Simulation summary

cubic ZnTe, (1 1 0)-oriented surface, 10.7 Å film by LDA+U (remark: doubtful: it includes the strain energy of another functional's geometry) → surface energy per unit area 0.5 J m-2 [lab value: surface energy 0.56 J/m² ((110) face, fracture energy, fracture experiments)]